Relaxed structures from a DFT study of interstitial F at the coincidence interface of RuAl(110) with Ti(0001)

They can include metastable forms and reference structures, such as a clean host or a free molecule. Learned potentials proposed many of the starting structures, and made any amorphous part.

A slab (Al60FRu60Ti72, net moment 21.4 μB), relaxed in r2SCAN with the first 38 atoms held:
193
Lattice="8.9482 4.2182 0 -2.9827 12.6547 0 0 0 32.91" pbc="T T F"
Ti -0.05 1.439 13.501
Ti 7.728 8.187 13.545
Ti 4.975 8.47 13.54
Ti 6.72 10.925 13.5
Ti 3.974 11.203 13.536
Ti 5.659 13.474 13.548
Ti 2.778 13.701 13.467
Ti -0.127 13.909 13.457
Ti 6.041 5.853 13.583
Ti 3.259 6.085 13.623
Ti 0.498 6.358 13.594
Ti 2.273 8.807 13.621
Ti -0.477 9.043 13.622
Ti 1.592 3.727 13.684
Ti 1.17 11.446 13.688
Ti -1.696 11.624 13.747
Ti 4.458 3.516 13.753
Ti 4.365 16.001 13.763
Ru 5.856 7.551 15.637
Ru 5.816 11.782 15.647
Ru -0.094 3.385 15.675
Ru -0.136 7.584 15.672
Ru 2.866 7.565 15.673
Ru 2.815 11.728 15.696
Ru 5.859 3.344 15.783
Ru 2.894 3.369 15.753
Ru -0.166 11.747 15.761
Ru 5.826 15.987 15.783
Al 1.38 1.241 15.922
Al 1.354 13.876 15.913
Al 4.407 5.44 16.011
Al 7.379 5.45 15.969
Al 1.424 5.458 16.01
Al -1.681 9.682 16.003
Al 1.304 9.677 16.021
Al 4.324 9.673 15.977
Al 7.343 9.678 15.965
Al 4.301 13.88 15.953
F 5.528 13.471 5.104
Ti -1.957 9.928 6.44
Ti 5.331 11.841 6.405
Ti 4.204 14.391 6.428
Ti 1.526 2.216 6.513
Ti 7.65 6.671 6.515
Ti 4.842 6.87 6.524
Ti 2.031 7.127 6.536
Ti 6.476 9.24 6.518
Ti 3.687 9.452 6.535
Ti 0.86 9.708 6.527
Ti -0.312 12.255 6.529
Ti 1.366 14.638 6.527
Ti 6 4.279 6.55
Ti 3.182 4.545 6.556
Ti 0.377 4.777 6.555
Ti -0.763 7.352 6.614
Ti 2.492 12.04 6.577
Ti 5.831 16.748 6.639
Ti 6.676 10.846 8.746
Ti 3.915 11.077 8.736
Ti 5.57 13.429 8.702
Ti 2.768 13.685 8.737
Ti -0.085 13.876 8.735
Ti 0.085 1.502 8.778
Ti 4.543 3.592 8.815
Ti 1.746 3.801 8.806
Ti 6.221 5.904 8.756
Ti 3.39 6.16 8.785
Ti 0.595 6.38 8.807
Ti 7.863 8.279 8.774
Ti 5.055 8.473 8.78
Ti 2.224 8.739 8.782
Ti -0.579 9.002 8.791
Ti 1.069 11.311 8.798
Ti -1.738 11.524 8.81
Ti 4.365 15.975 8.817
Ti 1.47 2.198 11.227
Ti 7.577 6.629 11.224
Ti 4.798 6.865 11.242
Ti -0.791 7.392 11.233
Ti 6.477 9.269 11.237
Ti 3.676 9.512 11.229
Ti -1.919 9.948 11.24
Ti 5.325 11.851 11.179
Ti 2.502 12.055 11.234
Ti 4.212 14.395 11.218
Ti 1.351 14.63 11.212
Ti 5.976 4.259 11.316
Ti 3.149 4.512 11.323
Ti 0.346 4.772 11.289
Ti 2.011 7.145 11.268
Ti 0.886 9.739 11.262
Ti -0.308 12.252 11.27
Ti 5.823 16.685 11.31
Al 7.342 7.563 17.947
Ru -0.113 1.238 17.972
Al 1.373 3.343 17.967
Al 4.355 3.336 17.99
Ru -0.125 5.447 17.989
Ru 2.873 5.449 18.011
Ru 5.862 5.454 17.998
Al -1.633 7.553 17.954
Al 1.362 7.557 17.96
Al 4.356 7.56 17.951
Ru -0.149 9.662 18.012
Ru 2.851 9.664 18
Ru 5.839 9.665 17.98
Al -1.627 11.775 17.993
Al 1.355 11.771 17.971
Al 4.332 11.769 17.951
Ru -0.127 13.884 17.956
Ru 2.84 13.874 17.965
Ru 5.813 13.875 17.991
Al 4.347 15.992 17.998
Al 1.37 1.228 20.094
Ru -0.124 3.338 20.08
Ru 2.856 3.337 20.089
Ru 5.839 3.335 20.093
Al 1.364 5.448 20.11
Al 4.358 5.448 20.115
Al 7.341 5.448 20.106
Ru -0.133 7.553 20.077
Ru 2.858 7.555 20.077
Ru 5.844 7.557 20.075
Al -1.633 9.661 20.114
Al 1.36 9.66 20.114
Al 4.348 9.662 20.108
Al 7.329 9.665 20.105
Ru -0.129 11.772 20.09
Ru 2.851 11.771 20.084
Ru 5.83 11.771 20.077
Al 1.359 13.881 20.092
Al 4.334 13.88 20.103
Ru 5.837 15.991 20.093
Ru -0.124 1.229 22.212
Al 1.363 3.337 22.193
Al 4.346 3.337 22.197
Ru -0.128 5.447 22.215
Ru 2.856 5.447 22.216
Ru 5.842 5.448 22.215
Al -1.623 7.555 22.188
Al 1.363 7.555 22.187
Al 4.35 7.555 22.188
Al 7.331 7.556 22.19
Ru -0.13 9.662 22.217
Ru 2.855 9.663 22.216
Ru 5.838 9.664 22.215
Al -1.62 11.772 22.197
Al 1.363 11.772 22.195
Al 4.345 11.772 22.192
Ru -0.128 13.882 22.21
Ru 2.851 13.881 22.212
Ru 5.833 13.881 22.215
Al 4.346 15.991 22.199
Al 1.364 1.228 24.311
Ru -0.127 3.338 24.297
Ru 2.855 3.338 24.297
Ru 5.837 3.337 24.299
Al 1.364 5.447 24.315
Al 4.348 5.447 24.314
Al 7.331 5.447 24.312
Ru -0.129 7.554 24.293
Ru 2.856 7.555 24.293
Ru 5.839 7.556 24.295
Al -1.622 9.663 24.314
Al 1.362 9.663 24.315
Al 4.347 9.663 24.315
Al 7.329 9.664 24.315
Ru -0.129 11.773 24.298
Ru 2.853 11.772 24.297
Ru 5.836 11.772 24.295
Al 1.363 13.882 24.311
Al 4.344 13.882 24.313
Ru 5.837 15.991 24.299
Ru -0.126 1.227 26.407
Al 1.364 3.337 26.384
Al 4.346 3.336 26.385
Ru -0.128 5.446 26.409
Ru 2.856 5.446 26.408
Ru 5.839 5.446 26.409
Al -1.62 7.554 26.381
Al 1.363 7.554 26.379
Al 4.347 7.554 26.38
Al 7.33 7.555 26.382
Ru -0.129 9.662 26.408
Ru 2.855 9.662 26.409
Ru 5.838 9.663 26.409
Al -1.62 11.771 26.386
Al 1.363 11.771 26.384
Al 4.345 11.771 26.383
Ru -0.128 13.881 26.406
Ru 2.853 13.88 26.407
Ru 5.835 13.88 26.408
Al 4.346 15.99 26.386

A slab (Al60FRu60Ti72, net moment 21.4 μB), relaxed in r2SCAN with the first 38 atoms held:
193
Lattice="8.9482 4.2182 0 -2.9827 12.6547 0 0 0 32.91" pbc="T T F"
Ti -0.05 1.439 13.501
Ti 7.728 8.187 13.545
Ti 4.975 8.47 13.54
Ti 6.72 10.925 13.5
Ti 3.974 11.203 13.536
Ti 5.659 13.474 13.548
Ti 2.778 13.701 13.467
Ti -0.127 13.909 13.457
Ti 6.041 5.853 13.583
Ti 3.259 6.085 13.623
Ti 0.498 6.358 13.594
Ti 2.273 8.807 13.621
Ti -0.477 9.043 13.622
Ti 1.592 3.727 13.684
Ti 1.17 11.446 13.688
Ti -1.696 11.624 13.747
Ti 4.458 3.516 13.753
Ti 4.365 16.001 13.763
Ru 5.856 7.551 15.637
Ru 5.816 11.782 15.647
Ru -0.094 3.385 15.675
Ru -0.136 7.584 15.672
Ru 2.866 7.565 15.673
Ru 2.815 11.728 15.696
Ru 5.859 3.344 15.783
Ru 2.894 3.369 15.753
Ru -0.166 11.747 15.761
Ru 5.826 15.987 15.783
Al 1.38 1.241 15.922
Al 1.354 13.876 15.913
Al 4.407 5.44 16.011
Al 7.379 5.45 15.969
Al 1.424 5.458 16.01
Al -1.681 9.682 16.003
Al 1.304 9.677 16.021
Al 4.324 9.673 15.977
Al 7.343 9.678 15.965
Al 4.301 13.88 15.953
F -0.138 13.92 5.118
Ti 1.524 2.215 6.427
Ti 1.325 14.638 6.432
Ti 5.99 4.28 6.547
Ti 0.363 4.768 6.541
Ti 7.649 6.65 6.518
Ti 4.838 6.888 6.527
Ti 2.022 7.15 6.542
Ti -0.781 7.359 6.506
Ti 6.487 9.231 6.526
Ti 3.689 9.455 6.528
Ti 0.858 9.724 6.53
Ti -1.925 9.948 6.532
Ti 5.343 11.826 6.5
Ti -0.316 12.313 6.455
Ti 4.158 14.408 6.504
Ti 3.182 4.574 6.644
Ti 2.524 12.034 6.606
Ti 5.811 16.701 6.623
Ti 0.098 1.49 8.749
Ti 6.714 10.849 8.742
Ti 5.546 13.449 8.731
Ti 2.73 13.693 8.747
Ti -0.083 13.903 8.71
Ti 4.557 3.571 8.818
Ti 1.718 3.786 8.805
Ti 6.199 5.903 8.754
Ti 3.385 6.189 8.809
Ti 0.58 6.379 8.767
Ti 7.855 8.258 8.776
Ti 5.053 8.491 8.787
Ti 2.23 8.764 8.791
Ti -0.575 8.95 8.774
Ti 3.907 11.071 8.764
Ti 1.035 11.316 8.792
Ti -1.724 11.539 8.812
Ti 4.372 16.001 8.833
Ti 1.463 2.198 11.215
Ti 7.58 6.621 11.22
Ti 4.8 6.871 11.243
Ti -0.785 7.39 11.223
Ti 6.476 9.269 11.241
Ti 3.677 9.508 11.234
Ti -1.915 9.949 11.249
Ti 5.33 11.855 11.192
Ti 2.498 12.054 11.234
Ti 4.207 14.396 11.227
Ti 1.347 14.634 11.206
Ti 5.969 4.261 11.318
Ti 3.148 4.51 11.331
Ti 0.345 4.777 11.285
Ti 2.002 7.146 11.267
Ti 0.883 9.748 11.262
Ti -0.308 12.261 11.265
Ti 5.825 16.686 11.31
Al 7.342 7.564 17.946
Ru -0.113 1.24 17.972
Al 1.373 3.344 17.967
Al 4.356 3.337 17.99
Ru -0.125 5.449 17.989
Ru 2.873 5.45 18.011
Ru 5.862 5.455 17.998
Al -1.633 7.555 17.954
Al 1.362 7.558 17.96
Al 4.356 7.562 17.951
Ru -0.149 9.664 18.012
Ru 2.851 9.665 18
Ru 5.839 9.667 17.98
Al -1.627 11.777 17.993
Al 1.355 11.772 17.971
Al 4.332 11.77 17.95
Ru -0.127 13.885 17.956
Ru 2.84 13.875 17.965
Ru 5.813 13.877 17.991
Al 4.347 15.993 17.998
Al 1.37 1.23 20.094
Ru -0.124 3.341 20.08
Ru 2.856 3.339 20.089
Ru 5.838 3.338 20.093
Al 1.364 5.451 20.11
Al 4.358 5.451 20.115
Al 7.341 5.45 20.106
Ru -0.132 7.556 20.077
Ru 2.858 7.557 20.077
Ru 5.844 7.56 20.074
Al -1.633 9.663 20.114
Al 1.36 9.663 20.114
Al 4.348 9.664 20.108
Al 7.329 9.668 20.105
Ru -0.129 11.774 20.09
Ru 2.851 11.773 20.084
Ru 5.83 11.773 20.077
Al 1.359 13.884 20.092
Al 4.334 13.882 20.102
Ru 5.837 15.994 20.093
Ru -0.124 1.232 22.211
Al 1.363 3.341 22.193
Al 4.346 3.341 22.196
Ru -0.128 5.45 22.215
Ru 2.856 5.451 22.215
Ru 5.842 5.451 22.214
Al -1.623 7.559 22.188
Al 1.363 7.559 22.187
Al 4.35 7.559 22.187
Al 7.331 7.559 22.189
Ru -0.13 9.666 22.216
Ru 2.855 9.666 22.216
Ru 5.838 9.668 22.215
Al -1.62 11.776 22.197
Al 1.363 11.775 22.194
Al 4.345 11.776 22.191
Ru -0.128 13.886 22.21
Ru 2.851 13.885 22.211
Ru 5.833 13.884 22.215
Al 4.346 15.995 22.198
Al 1.364 1.232 24.311
Ru -0.127 3.342 24.296
Ru 2.855 3.342 24.297
Ru 5.838 3.342 24.299
Al 1.364 5.451 24.314
Al 4.348 5.451 24.313
Al 7.331 5.451 24.312
Ru -0.129 7.558 24.293
Ru 2.855 7.559 24.292
Ru 5.839 7.56 24.294
Al -1.622 9.667 24.314
Al 1.362 9.667 24.315
Al 4.347 9.668 24.314
Al 7.329 9.669 24.314
Ru -0.129 11.777 24.297
Ru 2.853 11.776 24.297
Ru 5.836 11.776 24.295
Al 1.363 13.886 24.311
Al 4.344 13.886 24.312
Ru 5.837 15.996 24.299
Ru -0.126 1.232 26.407
Al 1.364 3.342 26.383
Al 4.346 3.341 26.384
Ru -0.128 5.451 26.408
Ru 2.856 5.451 26.408
Ru 5.839 5.45 26.408
Al -1.62 7.559 26.38
Al 1.363 7.559 26.379
Al 4.347 7.559 26.38
Al 7.33 7.559 26.382
Ru -0.129 9.667 26.408
Ru 2.855 9.667 26.408
Ru 5.838 9.668 26.409
Al -1.62 11.776 26.385
Al 1.363 11.776 26.384
Al 4.345 11.776 26.382
Ru -0.128 13.886 26.405
Ru 2.853 13.885 26.406
Ru 5.835 13.885 26.408
Al 4.346 15.995 26.385

A slab (Al60FRu60Ti72, net moment 22.1 μB), relaxed in r2SCAN with the first 38 atoms held:
193
Lattice="8.9482 4.2182 0 -2.9827 12.6547 0 0 0 32.91" pbc="T T F"
Ti -0.05 1.439 13.501
Ti 7.728 8.187 13.545
Ti 4.975 8.47 13.54
Ti 6.72 10.925 13.5
Ti 3.974 11.203 13.536
Ti 5.659 13.474 13.548
Ti 2.778 13.701 13.467
Ti -0.127 13.909 13.457
Ti 6.041 5.853 13.583
Ti 3.259 6.085 13.623
Ti 0.498 6.358 13.594
Ti 2.273 8.807 13.621
Ti -0.477 9.043 13.622
Ti 1.592 3.727 13.684
Ti 1.17 11.446 13.688
Ti -1.696 11.624 13.747
Ti 4.458 3.516 13.753
Ti 4.365 16.001 13.763
Ru 5.856 7.551 15.637
Ru 5.816 11.782 15.647
Ru -0.094 3.385 15.675
Ru -0.136 7.584 15.672
Ru 2.866 7.565 15.673
Ru 2.815 11.728 15.696
Ru 5.859 3.344 15.783
Ru 2.894 3.369 15.753
Ru -0.166 11.747 15.761
Ru 5.826 15.987 15.783
Al 1.38 1.241 15.922
Al 1.354 13.876 15.913
Al 4.407 5.44 16.011
Al 7.379 5.45 15.969
Al 1.424 5.458 16.01
Al -1.681 9.682 16.003
Al 1.304 9.677 16.021
Al 4.324 9.673 15.977
Al 7.343 9.678 15.965
Al 4.301 13.88 15.953
Ti 1.516 2.213 6.513
Ti 0.366 4.779 6.55
Ti 7.645 6.651 6.511
Ti 4.83 6.881 6.529
Ti 2.022 7.126 6.535
Ti -0.786 7.367 6.515
Ti 6.493 9.223 6.526
Ti 3.682 9.455 6.524
Ti 0.881 9.702 6.536
Ti -1.93 9.942 6.522
Ti 5.337 11.82 6.498
Ti 2.509 12.052 6.51
Ti -0.307 12.278 6.54
Ti 4.188 14.4 6.514
Ti 1.356 14.639 6.52
Ti 5.999 4.296 6.556
Ti 3.183 4.542 6.56
Ti 5.83 16.716 6.556
Ti 6.708 10.844 8.741
Ti 3.889 11.078 8.738
Ti 5.565 13.434 8.744
Ti 2.745 13.665 8.739
Ti 0.078 1.472 8.753
Ti 4.551 3.586 8.814
Ti 1.739 3.805 8.802
Ti 6.204 5.919 8.765
Ti 3.38 6.156 8.787
Ti 0.571 6.391 8.777
Ti 7.867 8.252 8.779
Ti 5.052 8.492 8.781
Ti 2.238 8.73 8.796
Ti -0.573 8.971 8.778
Ti 1.073 11.314 8.78
Ti -1.745 11.54 8.807
Ti -0.085 13.896 8.75
Ti 4.38 16 8.816
Ti 1.462 2.2 11.225
Ti 7.579 6.622 11.223
Ti 4.794 6.87 11.242
Ti -0.788 7.393 11.222
Ti 6.479 9.264 11.239
Ti 3.678 9.512 11.232
Ti 5.326 11.85 11.189
Ti 2.502 12.054 11.225
Ti 4.212 14.399 11.23
Ti 1.352 14.634 11.216
Ti 5.974 4.261 11.319
Ti 3.152 4.507 11.322
Ti 0.347 4.778 11.287
Ti 2.005 7.14 11.266
Ti 0.888 9.743 11.263
Ti -1.913 9.948 11.252
Ti -0.303 12.254 11.271
Ti 5.828 16.686 11.3
Al 7.342 7.562 17.949
Ru -0.113 1.237 17.972
Al 1.374 3.342 17.968
Al 4.357 3.336 17.993
Ru -0.125 5.446 17.988
Ru 2.874 5.448 18.01
Ru 5.863 5.453 17.997
Al -1.634 7.553 17.953
Al 1.362 7.556 17.96
Al 4.358 7.559 17.951
Ru -0.149 9.662 18.012
Ru 2.851 9.663 18
Ru 5.839 9.664 17.98
Al -1.628 11.775 17.994
Al 1.354 11.77 17.974
Al 4.331 11.769 17.951
Ru -0.127 13.884 17.956
Ru 2.839 13.873 17.964
Ru 5.813 13.875 17.991
Al 4.346 15.99 18.001
Al 1.37 1.227 20.09
Ru -0.123 3.338 20.084
Ru 2.857 3.336 20.093
Ru 5.839 3.334 20.103
Al 1.364 5.447 20.108
Al 4.36 5.447 20.112
Al 7.342 5.447 20.106
Ru -0.133 7.553 20.075
Ru 2.859 7.553 20.075
Ru 5.845 7.556 20.076
Al -1.633 9.66 20.112
Al 1.36 9.66 20.114
Al 4.348 9.661 20.106
Al 7.329 9.664 20.104
Ru -0.13 11.771 20.095
Ru 2.85 11.771 20.085
Ru 5.829 11.771 20.075
Al 1.359 13.881 20.092
Al 4.332 13.88 20.1
Ru 5.836 15.991 20.097
Ru -0.12 1.231 22.209
Al 1.373 3.338 22.201
Al 4.342 3.336 22.211
Ru -0.126 5.444 22.213
Ru 2.856 5.449 22.21
Ru 5.843 5.438 22.213
Al -1.62 7.554 22.183
Al 1.36 7.554 22.182
Al 4.357 7.552 22.187
Al 7.327 7.554 22.192
Ru -0.132 9.663 22.215
Ru 2.856 9.66 22.216
Ru 5.837 9.664 22.215
Al -1.63 11.77 22.204
Al 1.367 11.771 22.197
Al 4.338 11.773 22.191
Ru -0.132 13.879 22.208
Ru 2.85 13.889 22.21
Ru 5.833 13.878 22.209
Al 4.351 15.991 22.213
Al 1.364 1.227 24.317
Ru -0.115 3.342 24.294
Ru 2.86 3.337 24.317
Al 1.372 5.449 24.313
Al 4.34 5.451 24.296
Al 7.342 5.452 24.296
Ru -0.129 7.554 24.287
Ru 2.852 7.562 24.283
Ru 5.842 7.554 24.3
Al -1.63 9.659 24.313
Al 1.359 9.664 24.315
Al 4.346 9.663 24.319
Al 7.333 9.662 24.314
Ru -0.14 11.767 24.295
Ru 2.851 11.772 24.302
Ru 5.839 11.763 24.286
Al 1.351 13.876 24.294
Al 4.352 13.876 24.294
Ru 5.833 15.991 24.319
Ru 5.838 3.337 24.353
Ru -0.142 1.219 26.402
Al 1.369 3.335 26.4
Al 4.368 3.337 26.445
Ru 2.876 5.439 26.401
Ru -0.114 5.459 26.407
Ru 5.842 5.549 26.358
Al -1.625 7.551 26.374
Al 1.368 7.555 26.373
Al 4.323 7.586 26.37
Al 7.363 7.582 26.374
Ru -0.144 9.648 26.407
Ru 2.842 9.671 26.412
Ru 5.851 9.651 26.413
Al 1.329 11.741 26.376
Al 4.37 11.737 26.373
Al -1.624 11.772 26.402
Ru 2.85 13.774 26.356
Ru -0.112 13.888 26.401
Ru 5.815 13.886 26.401
Al 4.325 15.989 26.446
F 5.838 3.335 27.749

A slab (Al60FRu60Ti72, net moment 23.3 μB), relaxed in r2SCAN with the first 38 atoms held:
193
Lattice="8.9482 4.2182 0 -2.9827 12.6547 0 0 0 32.91" pbc="T T F"
Ti -0.05 1.439 13.501
Ti 7.728 8.187 13.545
Ti 4.975 8.47 13.54
Ti 6.72 10.925 13.5
Ti 3.974 11.203 13.536
Ti 5.659 13.474 13.548
Ti 2.778 13.701 13.467
Ti -0.127 13.909 13.457
Ti 6.041 5.853 13.583
Ti 3.259 6.085 13.623
Ti 0.498 6.358 13.594
Ti 2.273 8.807 13.621
Ti -0.477 9.043 13.622
Ti 1.592 3.727 13.684
Ti 1.17 11.446 13.688
Ti -1.696 11.624 13.747
Ti 4.458 3.516 13.753
Ti 4.365 16.001 13.763
Ru 5.856 7.551 15.637
Ru 5.816 11.782 15.647
Ru -0.094 3.385 15.675
Ru -0.136 7.584 15.672
Ru 2.866 7.565 15.673
Ru 2.815 11.728 15.696
Ru 5.859 3.344 15.783
Ru 2.894 3.369 15.753
Ru -0.166 11.747 15.761
Ru 5.826 15.987 15.783
Al 1.38 1.241 15.922
Al 1.354 13.876 15.913
Al 4.407 5.44 16.011
Al 7.379 5.45 15.969
Al 1.424 5.458 16.01
Al -1.681 9.682 16.003
Al 1.304 9.677 16.021
Al 4.324 9.673 15.977
Al 7.343 9.678 15.965
Al 4.301 13.88 15.953
Ti 1.516 2.213 6.513
Ti 0.366 4.779 6.55
Ti 7.645 6.651 6.512
Ti 4.83 6.881 6.528
Ti 2.023 7.127 6.535
Ti -0.786 7.367 6.515
Ti 6.493 9.223 6.527
Ti 3.682 9.455 6.525
Ti 0.881 9.702 6.536
Ti -1.93 9.942 6.522
Ti 5.338 11.82 6.498
Ti 2.509 12.052 6.51
Ti -0.307 12.278 6.54
Ti 4.189 14.4 6.515
Ti 1.356 14.639 6.52
Ti 5.999 4.296 6.556
Ti 3.183 4.542 6.561
Ti 5.83 16.717 6.556
Ti 6.708 10.844 8.742
Ti 3.889 11.079 8.738
Ti 5.565 13.433 8.745
Ti 2.745 13.665 8.739
Ti 0.078 1.472 8.753
Ti 4.552 3.585 8.815
Ti 1.739 3.805 8.802
Ti 6.204 5.919 8.766
Ti 3.381 6.157 8.786
Ti 0.572 6.391 8.778
Ti 7.867 8.252 8.779
Ti 5.053 8.492 8.781
Ti 2.238 8.73 8.796
Ti -0.573 8.972 8.778
Ti 1.074 11.313 8.781
Ti -1.745 11.54 8.807
Ti -0.085 13.896 8.75
Ti 4.38 16 8.816
Ti 1.462 2.2 11.225
Ti 7.579 6.623 11.223
Ti 4.794 6.87 11.241
Ti -0.787 7.393 11.222
Ti 6.479 9.264 11.239
Ti 3.678 9.512 11.232
Ti 5.327 11.85 11.189
Ti 2.502 12.054 11.225
Ti 4.213 14.399 11.231
Ti 1.352 14.634 11.217
Ti 5.975 4.261 11.319
Ti 3.152 4.508 11.322
Ti 0.347 4.778 11.287
Ti 2.005 7.14 11.266
Ti 0.888 9.743 11.263
Ti -1.913 9.948 11.252
Ti -0.303 12.254 11.272
Ti 5.828 16.686 11.3
Al 4.357 7.56 17.95
Al 7.343 7.563 17.949
Al 4.331 11.769 17.95
Ru -0.112 1.239 17.973
Al 1.375 3.342 17.97
Al 4.355 3.336 17.993
Ru -0.124 5.446 17.988
Ru 2.874 5.448 18.009
Ru 5.862 5.453 17.997
Al -1.633 7.553 17.952
Al 1.363 7.557 17.96
Ru -0.149 9.663 18.012
Ru 2.851 9.665 17.999
Ru 5.839 9.665 17.979
Al -1.629 11.776 17.994
Al 1.354 11.771 17.971
Ru -0.128 13.885 17.956
Ru 2.84 13.875 17.965
Ru 5.812 13.876 17.991
Al 4.345 15.992 18.001
Al 1.371 1.229 20.096
Ru -0.121 3.339 20.084
Ru 2.858 3.337 20.097
Ru 5.836 3.337 20.101
Al 1.367 5.45 20.109
Al 4.358 5.449 20.111
Al 7.339 5.45 20.105
Ru -0.131 7.555 20.074
Ru 2.86 7.557 20.076
Ru 5.844 7.559 20.073
Al -1.633 9.663 20.112
Al 1.362 9.662 20.113
Al 4.348 9.665 20.106
Al 7.33 9.666 20.102
Ru -0.129 11.774 20.09
Ru 2.85 11.775 20.082
Ru 5.83 11.774 20.072
Al 1.358 13.883 20.093
Al 4.33 13.882 20.104
Ru 5.832 15.993 20.097
Ru -0.127 1.232 22.207
Al 1.376 3.339 22.207
Al 4.346 3.339 22.223
Ru -0.125 5.447 22.21
Ru 2.861 5.446 22.212
Ru 5.839 5.446 22.212
Al -1.623 7.558 22.178
Al 1.368 7.556 22.183
Al 4.353 7.558 22.186
Al 7.328 7.558 22.187
Ru -0.129 9.662 22.214
Ru 2.856 9.666 22.216
Ru 5.839 9.668 22.211
Al -1.62 11.775 22.192
Al 1.361 11.773 22.193
Al 4.343 11.777 22.186
Ru -0.125 13.885 22.214
Ru 2.845 13.885 22.215
Ru 5.831 13.885 22.21
Al 4.332 15.992 22.214
Al 1.358 1.233 24.296
Ru -0.119 3.342 24.291
Al 1.377 5.453 24.302
Al 4.349 5.458 24.308
Al 7.324 5.45 24.3
Ru -0.132 7.554 24.281
Ru 2.857 7.558 24.292
Ru 5.848 7.556 24.297
Al -1.628 9.661 24.309
Al 1.359 9.664 24.313
Al 4.353 9.665 24.32
Al 7.335 9.665 24.307
Ru -0.14 11.768 24.292
Ru 2.853 11.767 24.289
Ru 5.84 11.77 24.281
Al 1.357 13.871 24.322
Al 4.343 13.884 24.298
Ru 5.832 15.993 24.292
Ru 2.869 3.347 24.356
Ru 5.821 3.347 24.359
Ru -0.145 1.221 26.392
Al 1.349 3.327 26.378
Ru -0.095 5.463 26.395
Ru 2.86 5.532 26.418
Ru 5.845 5.53 26.416
Al -1.606 7.565 26.374
Al 1.363 7.589 26.365
Al 4.353 7.643 26.36
Al 7.356 7.58 26.377
Ru -0.137 9.667 26.405
Ru 2.842 9.684 26.409
Ru 5.885 9.675 26.413
Al -1.669 11.724 26.391
Al 4.374 11.72 26.379
Al 1.346 11.764 26.389
Ru -0.201 13.81 26.405
Ru 2.895 13.801 26.4
Ru 5.815 13.851 26.401
Al 4.353 15.966 26.38
Al 4.341 3.134 26.457
F 4.347 4.262 27.821
